Calculated properties

We ran PET-OMat-S (machine-learned potential) on cubic intermetallic Co2MnIn (No. 225) and found that its shear modulus (Hill average) is 61.31 GPa, its Young's modulus (Hill average) is 160.8 GPa, its elastic constant C11 is 186.6 GPa, its elastic constant C12 is 120.0 GPa, its elastic constant C44 is 92.14 GPa and its Poisson's ratio (Hill average) is 0.311.
We ran PBEsol on trigonal rubidium mercury bismuth bromide RbHgBiBr6 (No. 149) and found that its shear modulus (Hill average) is 3.66 GPa, its Young's modulus (Hill average) is 9.86 GPa, its elastic constant C11 is 23.28 GPa, its elastic constant C12 is 13.76 GPa, its elastic constant C13 is 8.40 GPa and its elastic constant C33 is 8.65 GPa.
When monoclinic CuGaO2 (copper(I) gallium oxide) (No. 12) is calculated with PBEsol, the shear modulus (Hill average) is 61.53 GPa, the Young's modulus (Hill average) is 164.4 GPa, the Poisson's ratio (Hill average) is 0.336, the longitudinal speed of sound in a polycrystal is 6.300 km/s, the transverse speed of sound in a polycrystal is 3.133 km/s and the elastic Debye temperature is 471.4 K.
When HgSnAs2 (I-42d) is calculated with PET-OMat-S (machine-learned potential), the shear modulus (Hill average) is 18.89 GPa, the Young's modulus (Hill average) is 49.82 GPa, the elastic constant C11 is 60.34 GPa, the elastic constant C12 is 37.87 GPa, the elastic constant C13 is 38.38 GPa and the elastic constant C33 is 61.52 GPa.
When La3As2P (P-3m1) is calculated with MACE-MPA-0 (machine-learned potential), the shear modulus (Hill average) is 43.58 GPa, the Young's modulus (Hill average) is 106.5 GPa, the elastic constant C11 is 119.1 GPa, the elastic constant C12 is 31.94 GPa, the elastic constant C13 is 40.89 GPa and the elastic constant C33 is 108.6 GPa.
When hexagonal molybdenum tantalum aluminum carbide MoTaAlC (No. 187) is calculated with MACE-MPA-0 (machine-learned potential), the shear modulus (Hill average) is 98.45 GPa, the Young's modulus (Hill average) is 250.8 GPa, the elastic constant C11 is 342.1 GPa, the elastic constant C12 is 136.6 GPa, the elastic constant C13 is 126.1 GPa and the elastic constant C33 is 233.3 GPa.
We ran PET-OMAD-S (machine-learned potential) on rhombohedral intermetallic SrAgIn2 (No. 160) and found that its shear modulus (Hill average) is 20.62 GPa, its Young's modulus (Hill average) is 52.65 GPa, its elastic constant C11 is 84.56 GPa, its elastic constant C12 is 38.40 GPa, its elastic constant C13 is 22.82 GPa and its elastic constant C33 is 43.58 GPa.
We ran PET-OMat-S (machine-learned potential) on tetragonal intermetallic YPd3Ga4 (No. 123) and found that its shear modulus (Hill average) is 11.44 GPa, its Young's modulus (Hill average) is 32.98 GPa, its elastic constant C11 is 97.89 GPa, its elastic constant C12 is 91.08 GPa, its elastic constant C13 is 91.64 GPa and its elastic constant C33 is 111.9 GPa.
We ran PBEsol on monoclinic gallium aluminum arsenide GaAl3As4 (No. 6) and found that its shear modulus (Hill average) is 38.94 GPa, its Young's modulus (Hill average) is 98.88 GPa, its Poisson's ratio (Hill average) is 0.270, its Vickers hardness (empirical estimate) is 5.880 GPa and its longitudinal speed of sound in a polycrystal is 5.496 km/s.
When trigonal magnesium mercury zinc selenide Mg2Hg3Zn3Se8 (No. 156) is calculated with PBEsol, the shear modulus (Hill average) is 16.74 GPa, the Young's modulus (Hill average) is 45.47 GPa, the elastic constant C11 is 75.00 GPa, the elastic constant C12 is 43.15 GPa, the elastic constant C13 is 37.71 GPa and the elastic constant C33 is 95.02 GPa.
When tetragonal intermetallic InZnGaAl2 (No. 107) is calculated with PET-OMAD-S (machine-learned potential), the shear modulus (Hill average) is 18.88 GPa, the Young's modulus (Hill average) is 51.32 GPa, the elastic constant C11 is 78.09 GPa, the elastic constant C12 is 54.25 GPa, the elastic constant C13 is 42.98 GPa and the elastic constant C33 is 111.1 GPa.
When rhombohedral Li2 O6 Si1 Te1 (No. 146) is calculated with SevenNet-0 (machine-learned potential), the shear modulus (Hill average) is 28.92 GPa, the Young's modulus (Hill average) is 77.32 GPa, the elastic constant C11 is 243.4 GPa, the elastic constant C12 is 95.41 GPa, the elastic constant C13 is 13.66 GPa and the elastic constant C33 is 93.25 GPa.
We ran PBEsol on monoclinic Cs1 Ge2 H6 Na1 (No. 6) and found that its shear modulus (Hill average) is 4.93 GPa, its Young's modulus (Hill average) is 12.22 GPa, its Poisson's ratio (Hill average) is 0.240, its longitudinal speed of sound in a polycrystal is 2.281 km/s and its transverse speed of sound in a polycrystal is 1.335 km/s.
We ran PET-OMat-S (machine-learned potential) on cubic intermetallic MgRuIrAl (No. 216) and found that its shear modulus (Hill average) is 81.71 GPa, its Young's modulus (Hill average) is 211.9 GPa, its elastic constant C11 is 251.5 GPa, its elastic constant C12 is 134.7 GPa, its elastic constant C44 is 102.3 GPa and its Poisson's ratio (Hill average) is 0.297.
When trigonal Ga4 In2 P1 Sb5 (No. 156) is calculated with MACE-MPA-0 (machine-learned potential), the shear modulus (Hill average) is 21.97 GPa, the Young's modulus (Hill average) is 56.97 GPa, the elastic constant C11 is 80.30 GPa, the elastic constant C12 is 30.63 GPa, the elastic constant C13 is 26.19 GPa and the elastic constant C33 is 93.98 GPa.
We ran SevenNet-0 (machine-learned potential) on cubic titanium ruthenium boride Ti2Ru6B (No. 225) and found that its shear modulus (Hill average) is 18.47 GPa, its Young's modulus (Hill average) is 54.00 GPa, its elastic constant C11 is 290.5 GPa, its elastic constant C12 is 210.6 GPa, its elastic constant C44 is 10.37 GPa and its Poisson's ratio (Hill average) is 0.462.